DFT results

NaZnAs (sodium zinc arsenide) (P4/nmm, tetragonal) was studied in HSE06, where its theoretical direct band gap equals 1.24 eV and its theoretical SOC-corrected band gap equals 1.14 eV.
Within r2SCAN, the (001) face of MoBe₄ intermetallic (I4/mmm, tetragonal) is found to have a surface formation energy of 2.31 J/m2.
Within HSE06, Sc₁₁Ga₂₀MoO₄₈ (scandium gallium molybdenum oxide) (F222, orthorhombic) is found to have a theoretical VBM–CBM gap of 2.06 eV.
FeCo₆ intermetallic (R3̄, rhombohedral) was studied in r2SCAN, where its atomic volume equals 10.9 Å³/atom.
Within r2SCAN, Sr₃Al₃Ge₂SbO₁₄ (P321, trigonal) is found to have a total magnetic moment per atom of 0.00 μB/atom.
Pb2MgWO6 (Fm-3m) was studied in r2SCAN, where its shear modulus G equals 72 GPa and its Young modulus equals 185 GPa.
Within r²SCAN for the defects, against the other code's G0W0 band edges, Sr₂CdO₃ (strontium cadmium oxide) (Immm, orthorhombic) is found to have a p-type Fermi-level pinning energy relative to the G₀W₀ valence band maximum of 0.87 eV and a depth of the n-type pinning level below the G₀W₀ quasiparticle CBM of 0.06 eV.
Within r2SCAN, Sr₅Au₂O₈ (strontium gold oxide) (I4/mmm, tetragonal) is found to have a theoretical density of 7.07 g/cc, an energy relative to competing phases of -32 meV/atom and an E_coh of 4.77 eV/atom.
Within HSE06, CaLa₂HfO₆ (calcium lanthanum hafnium oxide) (R3̄, rhombohedral) is found to have a theoretical VBM–CBM gap of 6.01 eV.
the Cu3Au-type Ni₃Pt(111) surface was studied in r2SCAN, where its adsorption energy of H₂O calculated with the r²SCAN functional equals -0.51 eV, its adsorption energy of NH₃ calculated with the r²SCAN functional equals -0.90 eV and its adsorption energy of H₂O relative to that of NH₃ at the r²SCAN level equals 0.398 eV.
MgCuAs (magnesium copper arsenide) (Pnma, orthorhombic) was studied in r2SCAN, where its total magnetic moment per atom equals 0.00 μB/atom.
Within r2SCAN, the B2 ScCo(211) surface is found to have a WF of 3.37 eV.
LiCaMgSiN₃ (C2/m, monoclinic) was studied in r²SCAN+rVV10, where its theoretical density equals 2.92 g/cc, its energy relative to competing phases equals 5 meV/atom and its E_coh equals 4.80 eV/atom.
Lu₆In₅CrO₁₈ (lutetium indium chromium oxide) (Cm, monoclinic) was studied in r²SCANh (remark: the magnetic order is undecided), where its site magnetic moment (max.) equals 2.39 Bohr magnetons, its μ0M equals 0.09 T and its energy of the lowest non-ferromagnetic order relative to the ferromagnetic state equals 0.0 meV per magnetic atom.
Within r2SCAN, the (20-21) surface of Hf2GeN (P63/mmc) is found to have a surface formation energy of 1.62 J/m2.
Within r2SCAN, Mo₂₄Si₇P (Im3̄, cubic) is found to have a total magnetic moment per atom of 0.00 μB/atom.
titanium(III) oxyfluoride (P4/mmm, tetragonal) was studied in r2SCAN, where its atomic volume equals 10.7 Å³/atom.
Within r2SCAN, the (101̄1) face of SrCa₇Ta₁₂O₃₈ (strontium calcium tantalum oxide) (R3, rhombohedral) is found to have a surface formation energy of 0.95 J/m2.
A Na interstitial in Y₄C₇ (yttrium carbide) (P2₁/c, monoclinic) was studied in a hydrogen-like model (on r²SCAN's band mass) (remark: a hydrogen-like estimate), where its donor depth below Ec equals 0.00 eV and its deepest defect level measured from the nearest band edge equals 0.00 eV.
Na₂UTiO₆ (sodium uranium titanium oxide) (P2₁/c, monoclinic) was studied in r2SCAN, where its shear modulus G equals 72 GPa and its Young modulus equals 179 GPa.
The (24-1) surface of Er2CO (C2/c) was studied in r2SCAN, where its r²SCAN adsorption energy E_ads of molecularly adsorbed H₂ equals -0.17 eV.
Within PBEsol, ScAu₂In intermetallic (Fm3̄m, cubic) is found to have an incompressibility of 121 GPa.
Sc3Se3S (I4132) was studied in r2SCAN, where its theoretical density equals 4.35 g/cc, its energy relative to competing phases equals 28 meV/atom, its E_coh equals 5.23 eV/atom and its Fermi-level density of states equals 0.42 per eV per atom.
Within QSGW, Mg₂CdTe₃ (magnesium cadmium telluride) (Cc, monoclinic) is found to have a theoretical VBM–CBM gap of 3.68 eV.